Simulation summary

formula; symmetry; case; theory; result
Ru2HfGe; Fm-3m, No. 225; -; HSE; V/N 14.9 Å³ per atom
Mg22SnTe24; P1, No. 1; (100) facet; r²SCAN+rVV10; specific surface energy 0.42 J m-2